First-principles data

Crystal	Space group	Case	Method	Result
In2GaAsSb2	P3m1	at 4.5 GPa	GGA-PBE	volume 29 A^3/atom
Ni7Au	P4/mmm	-	GGA-PBE	volume 12 A^3/atom
PtCoNiSi₆	I4mm	-	MACE-MPA-0 (machine-learned potential)	Voigt–Reuss–Hill shear modulus 36.85 GPa; Hill-averaged Young's modulus 102.7 GPa; elastic constant C11 216.0 GPa; elastic constant C12 110.5 GPa; elastic constant C13 144.9 GPa; elastic constant C33 212.5 GPa
WPtNi	Imm2	+1.2% shear strain between [001] and [100]	GGA-PBEsol	nearest-neighbor distance averaged over all atoms 2.622 angstrom; minimum first-shell distance around Pt 2.617 angstrom; longest Pt–neighbour distance in the first coordination sphere 2.715 angstrom